## gas-phase reaction Ti(NH<sub>2</sub>)<sub>2</sub>I<sub>2</sub> + NH<sub>3</sub> → Ti(NH<sub>2</sub>)<sub>3</sub>I + HI
r²SCAN-D4//ωB97X-D3(BJ) results
remark: the same calculation in ωB97M-V missed its lab check on activation energies; the saddle lies below the separated products
H(TS) − H(separated reactants) at 298 K on the singlet (S = 0) surface: 36.3 kJ/mol

## reaction [WO<sub>2</sub>(C<sub>2</sub>O<sub>4</sub>)(OH)<sub>2</sub>]²⁻ + C<sub>2</sub>H<sub>2</sub>O<sub>4</sub> ⇌ [WO<sub>2</sub>(C<sub>2</sub>HO<sub>4</sub>)(C<sub>2</sub>O<sub>4</sub>)(OH)]²⁻ + H<sub>2</sub>O in aqueous solution, ligand, in any protonation state: oxalate
ωB97M-V/SMD//B3LYP-D4 with 12 explicit outer waters results
remark: not checked against measurements, and ωB97M-V/SMD's mean absolute error on binding constants is 2.5 log units
log10 equilibrium constant (25 °C): 0.6
standard Gibbs energy of reaction (Δ<sub>r</sub>G°) at 25 °C: -3.3 kJ/mol